Ti on the Mo site at the coincidence interface between tetragonal MoSi2(110) and N-terminated TiN(111), interfacial solute density of one atom per 0.71 nm², 4:9 surface cells in coincidence at 0.1°, TiN side strained by 0.9% and 0.6%
functional: r²SCAN
remark: not checked against measurements; an idealized interface, with no sites tried inside the TiN; the solute relaxes over 1 Å off that site
lowest segregation energy, referenced to a substitutional site in bulk MoSi2 (negative values favour segregation): -2.62 eV